formula, symmetry, system, method, remark, result
Ti2VAg, "P42/mmc, #131", -, HSE, -, density of states N(E) averaged over approximately E_F ± 0.2 eV 0.630 states/eV per atom
RuPdNi2, "P4/mmm, #123", -, r2SCAN+rVV10, "doubtful: a missing or small moment may come from starting with too little spin, or none", density of states N(E) averaged over approximately E_F ± 0.2 eV 1.611 states/eV per atom; average band velocity magnitude at E_F 2.758 10⁵ m/s
InMnP, "P4/nmm, #129", -, PBEsol+SOC, -, density of states N(E) averaged over approximately E_F ± 0.2 eV 0.964 states/eV per atom
BaPdZn2, "R-3m, #166", +3.6% biaxial strain in the (0001) plane, LDA, -, density of states N(E) averaged over approximately E_F ± 0.2 eV 0.555 states/eV per atom; average band velocity magnitude at E_F 5.246 10⁵ m/s; strain energy 27.54 meV atom⁻¹; mean in-plane stress (negative in compression) 5.242 GPa
NaCl-type HfC, -, +2% biaxial strain in the (111) plane, LDA+SOC, -, density of states N(E) averaged over approximately E_F ± 0.2 eV 0.147 states/eV per atom
Pd5CdSe, P4/mmm, on the lattice of Pd5InSe, GGA-PBEsol, -, density of states N(E) averaged over approximately E_F ± 0.2 eV 0.281 states/eV per atom
V4Au2CN, "P-3m1, #164", -, LDA, -, density of states N(E) averaged over approximately E_F ± 0.2 eV 0.579 states/eV per atom
Pt3AuZn4, "P4/mmm, #123", -, MS-B86bl, -, density of states N(E) averaged over approximately E_F ± 0.2 eV 0.246 states/eV per atom
ordered CaHf0.5Zr0.5Sb0.5P1.5, "Pm, #6", at 1 GPa, r2SCAN+rVV10, -, density of states N(E) averaged over approximately E_F ± 0.2 eV 0.143 states/eV per atom
Na2NiZnO4, P2/m, -2.4% uniaxial strain along [100], r2SCAN+rVV10, -, density of states N(E) averaged over approximately E_F ± 0.2 eV 0.294 states/eV per atom; strain energy 3.964 meV atom⁻¹; uniaxial stress (tension positive) -5.258 GPa
HfTi2Li3, "P4/mmm, #123", -, HSE, -, density of states N(E) averaged over approximately E_F ± 0.2 eV 0.501 states/eV per atom; spin polarisation in the vicinity of the Fermi level -7.38 %; max. atomic spin moment m_s 1.211 Bohr magnetons
GaAl3PN3, "Pm, #6", -, LDA, -, density of states N(E) averaged over approximately E_F ± 0.2 eV 0.064 states/eV per atom
ZrAgAl, "P-6m2, #187", -, LDA (VWN), -, density of states N(E) averaged over approximately E_F ± 0.2 eV 0.712 states/eV per atom; average band velocity magnitude at E_F 3.537 10⁵ m/s
WAg2Ni, Pmmm, -, SOGGA, -, density of states N(E) averaged over approximately E_F ± 0.2 eV 0.829 states/eV per atom; average band velocity magnitude at E_F 3.108 10⁵ m/s
Co2In3, "P-3m1, #164", -, HISS, -, density of states N(E) averaged over approximately E_F ± 0.2 eV 0.284 states/eV per atom; spin polarisation in the vicinity of the Fermi level 10.47 %; max. atomic spin moment m_s 1.991 Bohr magnetons
Ti4RuAlN2, "P-6m2, #187", -, TM, -, density of states N(E) averaged over approximately E_F ± 0.2 eV 0.574 states/eV per atom
Sc2AgZn, P4/mmm, -, WC, -, density of states N(E) averaged over approximately E_F ± 0.2 eV 0.866 states/eV per atom; average band velocity magnitude at E_F 2.595 10⁵ m/s
In2SiO, "R-3m, #166", -, AM05, doubtful, density of states N(E) averaged over approximately E_F ± 0.2 eV 0.290 states/eV per atom
Nb2CuC MAX phase, -, -, AM05, -, density of states N(E) averaged over approximately E_F ± 0.2 eV 0.726 states/eV per atom
Sn2GePb5, R3m, -, r2SCAN+SOC, -, density of states N(E) averaged over approximately E_F ± 0.2 eV 0.188 states/eV per atom
VZr2, "P6/mmm, #191", -, r2SCAN+D3(BJ)-ATM, -, density of states N(E) averaged over approximately E_F ± 0.2 eV 0.742 states/eV per atom; average band velocity magnitude at E_F 3.254 10⁵ m/s; spin polarisation in the vicinity of the Fermi level 40.28 %; max. atomic spin moment m_s 2.015 Bohr magnetons
PbTiSe3, "P4mm, #99", -, LDA, doubtful: it relaxed to a cell whose proportions differ from the given one's by over 8%, density of states N(E) averaged over approximately E_F ± 0.2 eV 0.141 states/eV per atom
Ba2Zn, "I4/mmm, #139", -, OFR2, -, density of states N(E) averaged over approximately E_F ± 0.2 eV 1.010 states/eV per atom; average band velocity magnitude at E_F 4.115 10⁵ m/s
Mg2Cu3S4Te, "R3m, #160", +1.5% uniaxial strain along [0001], r²SCAN, -, density of states N(E) averaged over approximately E_F ± 0.2 eV 0.628 states/eV per atom; strain energy 1.232 meV atom⁻¹; uniaxial stress (tension positive) 1.352 GPa